Relaxed structures from a DFT study of Be on Al's site at the Al core of the 90° Shockley partial in AlAs (F-43m)

They can include metastable forms and reference structures, such as a clean host or a free molecule. Learned potentials proposed many of the starting structures, and made any amorphous part.

The defect in the dipole's cell (Al287As288Be, charge -1), relaxed in r2SCAN:
576
Lattice="19.6482 -19.728 0.0167 22.0094 19.728 -0.0284 0 0 16.0645" pbc="T T T"
As 15.686 -13.558 0.019
Al 18.009 -12.737 0.016
As 10.993 -10.279 0.027
As 17.977 -10.269 0.015
Al 20.3 -9.454 0.01
As 20.332 -6.989 0.014
As 27.183 -7.045 0.001
Al 29.486 -6.269 0.02
Al 22.654 -6.167 0.006
Al 8.616 -6.131 0.017
Al 15.698 -6.138 0.004
As 29.51 -3.851 0.009
As 8.537 -3.668 0.012
As 22.781 -3.703 0.006
As 36.228 -3.717 0.049
Al 3.824 -2.868 0.011
Al 18.188 -2.869 0.005
As 18.555 -0.422 0.005
As 38.193 -0.413 -0.002
As 35.477 2.834 0.023
As 21.203 2.875 0.003
As 14.434 3.045 0.02
Al 23.545 3.703 -0.004
Al 37.793 3.698 0.001
Al 16.714 3.79 0.026
As 30.669 6.081 0.028
As 16.768 6.226 0.02
As 23.646 6.166 0.001
Al 12.169 7.016 0.001
Al 19.066 7.027 0.008
Al 25.983 6.971 0.002
Al 33.001 6.952 0.014
As 12.158 9.446 -0.005
As 26.007 9.441 0
As 19.07 9.476 0.01
Al 14.456 10.26 0.03
Al 21.373 10.296 0
Al 28.336 10.265 0.01
As 28.306 12.737 -0.004
As 21.325 12.753 -0.003
Al 16.691 13.562 0.019
Al 23.633 13.572 -0.008
As 23.522 16.032 -0.018
Al 18.849 16.862 0
Al 31.763 -2.951 0.115
As 31.459 -0.585 0.103
Al 35.812 0.356 0.104
Al 30.673 3.578 0.069
As 14.415 12.701 0.06
Al 13.972 0.667 0.347
Al 11.657 0.629 1.452
As 12.253 -3.577 1.873
Al 24.367 0.41 1.934
As 22.05 19.312 1.95
As 16.998 -16.842 2.023
Al 19.306 -16.021 2.015
As 19.187 -13.56 2.017
As 26.081 -13.531 1.986
Al 14.483 -12.76 2.028
Al 21.497 -12.746 2.009
As 14.474 -10.269 2.018
As 21.451 -10.285 2.014
As 28.344 -10.275 1.999
Al 23.76 -9.466 2.008
Al 30.657 -9.502 2.017
Al 9.83 -9.415 2.035
Al 16.809 -9.441 2.023
As 30.642 -7.078 2.012
As 16.841 -6.965 2.027
As 23.775 -7.008 2.014
As 9.841 -6.917 2.022
Al 19.183 -6.157 2.022
Al 26.082 -6.191 2.008
Al 12.185 -6.064 1.962
As 5.042 -3.676 2.025
As 19.307 -3.691 2.028
As 26.168 -3.736 2.006
Al 21.656 -2.864 2.009
Al 28.475 -2.929 2.003
Al 7.367 -2.8 2.046
Al 14.688 -2.818 2.007
As 28.822 -0.487 2.017
As 21.995 -0.412 2.001
Al 4.691 0.418 2.021
Al 39.361 0.426 1.972
As 4.25 2.861 1.992
As 17.782 2.878 2.025
As 24.704 2.863 1.994
As 10.986 2.957 1.957
Al 27.089 3.646 1.989
Al 34.227 3.561 2.042
Al 20.086 3.713 2.018
Al 6.507 3.753 1.956
Al 13.25 3.82 2.002
As 27.154 6.126 2.002
As 34.165 6.073 2.015
As 20.187 6.173 2.014
As 13.309 6.251 2.02
Al 29.505 6.932 2.036
Al 8.726 7.017 1.963
Al 15.613 7.019 2.025
Al 22.501 7.001 2.009
As 29.52 9.428 2.016
As 15.614 9.459 2.029
As 22.527 9.464 2.008
Al 17.909 10.286 2.016
Al 24.846 10.285 2.005
As 17.861 12.735 2.013
As 24.813 12.752 2.001
Al 20.153 13.567 2.004
Al 27.135 13.585 2.004
As 20.038 16.02 1.992
Al 22.326 16.854 1.984
Al 32.911 -6.199 2.083
As 32.862 -3.759 2.145
Al 35.102 -2.801 2.057
As 15.28 -0.427 2.105
As 34.583 -0.425 2.053
As 7.079 -0.344 2.107
Al 17.546 0.419 2.057
As 31.813 2.735 2.115
Al 31.24 0.302 2.295
As 11.807 -0.402 3.72
Al 11.189 -2.771 3.943
Al 27.668 0.395 3.923
Al 35.922 0.384 3.874
As 20.458 -16.854 4.026
Al 22.756 -16.03 4.019
As 22.643 -13.573 4.02
As 15.698 -13.548 4.032
Al 18.019 -12.732 4.026
Al 24.938 -12.746 4.012
As 10.993 -10.286 4.036
As 17.981 -10.266 4.028
As 24.89 -10.297 4.017
Al 20.305 -9.454 4.024
Al 27.191 -9.49 4.008
Al 13.313 -9.404 4.022
As 27.182 -7.055 4.014
As 20.33 -6.991 4.028
As 13.329 -6.909 4.006
Al 29.498 -6.326 4.016
Al 22.651 -6.171 4.022
Al 15.686 -6.119 4.041
Al 8.681 -6.025 4.03
As 29.49 -3.917 3.991
As 22.762 -3.71 4.022
As 36.274 -3.73 4.02
As 8.711 -3.507 4.029
Al 3.794 -2.88 4.018
Al 25.087 -2.886 4.01
Al 18.168 -2.849 4.039
As 3.469 -0.425 3.975
As 25.357 -0.43 3.999
As 38.281 -0.409 3.993
Al 1.145 0.419 3.987
Al 20.899 0.423 4.042
As 28.22 2.821 4.029
As 35.509 2.847 4.03
As 14.339 2.866 3.983
As 21.213 2.875 4.022
As 7.579 3.012 3.989
Al 16.633 3.702 4.02
Al 23.551 3.703 4.003
Al 37.816 3.711 4.004
Al 9.868 3.811 3.967
As 9.868 6.249 3.971
As 16.73 6.16 4.024
As 23.656 6.17 4.011
Al 33 6.944 4.018
Al 12.166 7.036 4.019
Al 19.033 6.988 4.018
Al 25.991 6.987 4.004
As 19.054 9.444 4.017
As 12.157 9.467 4.02
As 26.026 9.463 4.008
Al 14.462 10.259 4.033
Al 21.358 10.276 4.015
Al 28.359 10.303 4.013
As 14.433 12.696 4.046
As 21.313 12.734 4.01
As 28.36 12.793 4.005
Al 16.712 13.552 4.022
Al 23.619 13.556 4.006
As 23.501 16.014 3.995
Al 18.887 16.862 4.002
As 15.784 -3.649 4.061
As 18.551 -0.405 4.114
Al 14.093 0.395 4.079
Al 30.654 3.571 4.104
As 30.662 6.073 4.064
Al 31.713 -3.031 4.192
Al 8.071 0.614 4.222
As 31.243 -0.622 4.716
Al 10.369 0.621 5.388
As 28.922 -0.614 5.762
As 34.916 -0.451 5.935
As 10.991 2.948 5.941
As 16.99 -16.841 6.047
Al 19.303 -16.02 6.042
As 19.184 -13.558 6.039
As 26.075 -13.53 6.036
Al 14.52 -12.717 6.04
Al 21.496 -12.745 6.034
As 21.452 -10.284 6.035
As 28.343 -10.265 6.021
As 14.487 -10.237 6.035
Al 23.762 -9.466 6.03
Al 30.652 -9.483 6.041
Al 9.829 -9.419 6.039
Al 16.823 -9.433 6.038
As 30.646 -7.052 6.044
As 16.852 -6.966 6.042
As 23.776 -7.01 6.031
As 9.836 -6.925 6.034
Al 19.19 -6.159 6.039
Al 26.088 -6.211 6.026
Al 12.177 -6.064 6.034
As 26.164 -3.759 6.019
As 5.002 -3.717 6.019
As 19.311 -3.698 6.043
As 12.23 -3.575 6.043
Al 28.482 -3.027 5.986
Al 21.656 -2.87 6.034
Al 35.148 -2.914 6.027
Al 7.312 -2.828 6.008
As 6.748 -0.428 6.016
Al 4.481 0.407 6.03
Al 24.315 0.436 6.015
Al 39.385 0.434 5.992
As 4.229 2.869 6.02
As 17.744 2.87 6.034
As 24.679 2.883 6.022
Al 13.273 3.74 5.987
Al 20.065 3.699 6.024
Al 27.044 3.696 6.003
Al 34.315 3.683 6.042
Al 6.496 3.752 6.02
As 13.301 6.188 6.01
As 20.174 6.161 6.026
As 27.137 6.162 6.022
As 34.21 6.156 6.029
Al 8.72 7.024 5.985
Al 15.599 6.997 6.027
Al 22.492 6.987 6.018
Al 29.488 6.961 6.042
As 15.607 9.442 6.036
As 22.517 9.449 6.021
As 29.513 9.446 6.026
Al 17.907 10.262 6.024
Al 24.837 10.266 6.016
As 17.867 12.709 6.018
As 24.796 12.728 6.012
Al 20.155 13.556 6.019
Al 27.115 13.555 6.005
As 20.044 16.013 6.01
Al 22.33 16.852 6.006
As 22.072 19.315 5.993
Al 32.949 -6.269 6.084
As 32.923 -3.837 6.137
Al 14.635 -2.787 6.085
As 21.992 -0.419 6.05
Al 17.339 0.429 6.104
As 31.977 2.816 6.137
As 14.942 -0.337 6.254
Al 32.667 0.431 6.402
As 10.222 -0.386 7.681
Al 10.82 -2.768 7.948
As 25.534 -0.418 7.947
Al 27.931 0.412 7.866
Al 35.985 0.389 7.935
Al 9.883 3.787 7.936
Al 22.761 -16.027 8.05
As 22.652 -13.566 8.045
Al 18.016 -12.733 8.049
Al 24.946 -12.725 8.046
As 17.98 -10.266 8.048
As 24.91 -10.271 8.042
Al 20.305 -9.452 8.044
Al 27.216 -9.458 8.035
Al 13.315 -9.409 8.05
As 20.335 -6.987 8.047
As 27.231 -7.006 8.036
As 13.339 -6.92 8.044
Al 22.659 -6.165 8.04
Al 29.543 -6.211 8.047
Al 8.604 -6.145 8.04
As 29.609 -3.75 8.032
As 36.282 -3.781 8.028
As 8.514 -3.688 8.025
As 22.783 -3.701 8.037
Al 3.799 -2.887 8.034
Al 25.112 -2.866 8.017
As 38.303 -0.426 8.01
Al 7.919 0.379 7.975
Al 20.866 0.427 8.041
As 7.648 2.855 7.986
As 21.191 2.877 8.039
As 28.252 2.853 7.986
As 14.397 2.995 8.024
Al 23.531 3.709 8.029
Al 37.817 3.709 8.034
Al 16.683 3.762 8.039
As 9.861 6.223 7.985
As 16.75 6.204 8.039
As 23.637 6.168 8.033
Al 12.165 7.006 8.007
Al 19.051 7.01 8.035
Al 25.973 6.976 8.034
Al 33 6.96 8.034
As 12.158 9.437 8.018
As 25.999 9.441 8.032
As 19.059 9.461 8.038
Al 14.461 10.237 8.049
Al 21.364 10.279 8.031
Al 28.328 10.26 8.035
As 21.315 12.736 8.03
As 28.294 12.728 8.021
Al 16.722 13.504 8.029
Al 23.622 13.553 8.022
As 23.503 16.012 8.016
Al 18.891 16.836 8.022
As 20.463 -16.853 8.055
As 15.691 -13.552 8.052
As 10.992 -10.274 8.053
Al 15.695 -6.136 8.054
As 15.807 -3.671 8.068
Al 18.18 -2.868 8.058
As 3.459 -0.433 8.078
As 18.529 -0.42 8.066
Al 1.134 0.417 8.06
As 35.498 2.832 8.054
Al 30.659 3.62 8.086
As 30.661 6.107 8.051
As 14.432 12.675 8.081
Al 31.934 -3.016 8.205
Al 13.873 0.62 8.358
As 32.505 -0.612 8.693
Al 11.522 0.634 9.499
As 34.769 -0.606 9.824
As 28.818 -0.475 9.918
As 10.996 3.003 9.943
As 26.097 -13.578 10.039
As 21.457 -10.281 10.049
As 28.344 -10.293 10.039
Al 23.765 -9.457 10.048
Al 30.654 -9.519 10.042
As 30.64 -7.091 10.042
As 23.788 -6.999 10.044
As 9.832 -6.923 10.049
Al 26.098 -6.184 10.038
Al 12.158 -6.008 10.022
As 4.992 -3.714 10.049
As 26.191 -3.724 10.025
As 12.174 -3.48 9.977
Al 7.31 -2.872 10.047
Al 21.663 -2.864 10.042
Al 28.504 -2.933 10.029
As 22.005 -0.412 10.032
Al 24.371 0.421 9.972
Al 39.344 0.431 10.037
As 4.274 2.861 10.035
As 24.698 2.871 10.024
Al 6.562 3.693 10.008
Al 27.078 3.661 10.026
Al 13.248 3.859 9.969
As 27.147 6.135 10.035
As 34.157 6.079 10.038
As 20.175 6.172 10.048
As 13.308 6.276 10.039
Al 8.732 6.995 10.008
Al 15.619 7.022 10.044
Al 22.492 6.993 10.045
As 29.515 9.435 10.045
As 22.514 9.455 10.044
Al 17.912 10.277 10.05
Al 24.834 10.268 10.041
As 24.792 12.732 10.036
Al 20.154 13.556 10.042
Al 27.111 13.552 10.031
As 20.036 16.012 10.039
Al 22.324 16.847 10.027
As 22.022 19.305 10.032
As 16.999 -16.841 10.064
Al 19.309 -16.017 10.061
As 19.186 -13.557 10.055
Al 14.482 -12.762 10.059
Al 21.497 -12.741 10.05
As 14.473 -10.272 10.054
Al 9.831 -9.417 10.062
Al 16.81 -9.447 10.057
As 16.846 -6.973 10.065
Al 32.934 -6.308 10.132
Al 19.187 -6.162 10.056
As 19.316 -3.696 10.064
Al 35.15 -3.036 10.054
Al 14.64 -2.835 10.072
As 6.974 -0.422 10.074
Al 4.618 0.409 10.065
Al 17.509 0.427 10.108
As 31.771 2.782 10.139
As 17.76 2.883 10.056
Al 34.208 3.574 10.052
Al 20.076 3.713 10.051
Al 29.495 6.947 10.065
As 15.616 9.457 10.059
As 17.862 12.726 10.055
As 32.896 -3.883 10.239
As 15.187 -0.419 10.154
Al 31.071 0.4 10.379
As 10.75 -0.246 11.83
Al 27.726 0.383 11.921
Al 24.947 -12.762 12.046
Al 27.192 -9.497 12.045
As 27.181 -7.06 12.046
As 13.323 -6.897 12.033
Al 29.496 -6.331 12.048
Al 22.655 -6.168 12.05
As 29.49 -3.918 12.02
As 22.776 -3.708 12.045
Al 25.1 -2.881 12.033
Al 10.918 -2.715 12
As 25.4 -0.427 12.011
As 38.131 -0.417 11.981
Al 8.225 0.447 11.994
Al 35.742 0.407 11.995
As 7.708 2.872 12.016
As 35.464 2.858 12.047
As 14.33 3.023 12.021
Al 23.552 3.696 12.043
Al 37.803 3.695 12.034
Al 9.955 3.771 12.012
As 9.883 6.21 12.018
As 23.65 6.161 12.046
Al 25.987 6.97 12.048
As 26.012 9.442 12.045
As 28.319 12.749 12.038
Al 23.617 13.555 12.045
As 23.495 16.013 12.039
Al 18.867 16.856 12.039
As 20.471 -16.855 12.065
Al 22.772 -16.034 12.056
As 15.684 -13.565 12.063
As 22.647 -13.577 12.055
Al 18.009 -12.743 12.06
As 10.991 -10.281 12.067
As 17.979 -10.277 12.06
As 24.893 -10.309 12.05
Al 20.302 -9.46 12.056
Al 13.309 -9.398 12.052
As 20.337 -6.997 12.057
Al 8.634 -6.111 12.06
Al 15.686 -6.128 12.073
As 15.788 -3.656 12.091
As 36.262 -3.75 12.104
As 8.583 -3.633 12.05
Al 3.79 -2.89 12.059
Al 18.176 -2.856 12.071
As 3.473 -0.435 12.051
As 18.551 -0.408 12.138
Al 1.138 0.416 12.057
Al 20.912 0.422 12.074
Al 14.325 0.628 12.14
As 28.226 2.82 12.05
As 21.21 2.874 12.053
Al 30.639 3.621 12.146
Al 16.673 3.755 12.057
As 30.653 6.107 12.093
As 16.735 6.199 12.061
Al 12.167 7.032 12.052
Al 19.044 7.006 12.058
Al 32.998 6.951 12.053
As 12.153 9.46 12.05
As 19.053 9.459 12.062
Al 14.466 10.228 12.077
Al 21.359 10.28 12.054
Al 28.341 10.271 12.052
As 14.439 12.656 12.112
As 21.309 12.738 12.054
Al 16.71 13.527 12.073
Al 31.713 -3.029 12.225
As 31.215 -0.617 12.618
As 28.899 -0.632 13.797
Be 10.917 0.676 13.862
As 26.1 -13.578 14.048
Al 12.161 -6.041 14.045
As 26.143 -3.764 14.047
As 12.18 -3.534 14.011
Al 28.465 -3.047 14.03
As 6.999 -0.399 13.984
Al 4.644 0.41 14.015
Al 39.267 0.416 14.03
As 4.28 2.86 14.036
As 11.027 2.872 14.013
Al 6.566 3.693 14.029
Al 8.732 7.005 14.024
As 24.801 12.733 14.049
Al 27.12 13.557 14.047
Al 22.318 16.86 14.045
As 22 19.317 14.024
As 16.971 -16.849 14.074
Al 19.291 -16.032 14.068
As 19.174 -13.569 14.07
Al 21.487 -12.754 14.063
Al 14.517 -12.721 14.073
As 21.444 -10.292 14.065
As 28.341 -10.285 14.053
As 14.49 -10.244 14.056
Al 23.752 -9.471 14.054
Al 30.648 -9.495 14.075
Al 9.83 -9.426 14.08
Al 16.824 -9.44 14.067
As 30.626 -7.068 14.079
As 16.86 -6.974 14.066
As 23.765 -7.016 14.059
As 9.83 -6.932 14.07
Al 32.923 -6.268 14.124
Al 19.197 -6.164 14.065
Al 26.075 -6.214 14.055
As 5.007 -3.708 14.062
As 19.328 -3.703 14.065
Al 7.322 -2.852 14.055
Al 21.673 -2.871 14.06
Al 35.084 -2.91 14.099
Al 14.603 -2.803 14.086
As 34.821 -0.452 14.05
As 22.03 -0.423 14.067
Al 17.361 0.443 14.124
Al 24.367 0.419 14.055
As 31.96 2.844 14.134
As 17.747 2.886 14.069
As 24.692 2.872 14.055
Al 20.076 3.704 14.059
Al 27.063 3.666 14.056
Al 34.285 3.69 14.09
Al 13.267 3.782 14.088
As 27.145 6.139 14.06
As 13.301 6.218 14.057
As 20.179 6.167 14.062
As 34.207 6.162 14.061
Al 15.607 7.007 14.08
Al 22.498 6.988 14.055
Al 29.491 6.955 14.095
As 15.609 9.448 14.089
As 29.512 9.44 14.066
As 22.521 9.452 14.057
Al 17.905 10.28 14.072
Al 24.841 10.267 14.054
As 17.857 12.731 14.083
Al 20.147 13.573 14.06
As 20.026 16.033 14.055
As 32.868 -3.844 14.185
As 14.905 -0.333 14.267
Al 32.548 0.434 14.348
As 10.335 -0.373 15.729
Al 24.939 -12.74 16.044
As 13.347 -6.936 16.035
Al 10.853 -2.772 15.98
As 25.568 -0.425 16.003
Al 28.034 0.344 15.953
Al 1.178 0.415 16.045
Al 8.035 0.42 16.049
As 28.274 2.812 16.033
As 7.671 2.876 16.044
Al 9.925 3.77 16.004
As 9.875 6.211 16.025
As 20.469 -16.859 16.068
Al 22.768 -16.04 16.06
As 22.648 -13.58 16.064
As 24.891 -10.291 16.058
Al 27.193 -9.482 16.059
Al 13.318 -9.421 16.066
As 15.814 -3.672 16.057
Al 25.109 -2.859 16.057
As 3.554 -0.409 16.057
Al 20.892 0.423 16.051
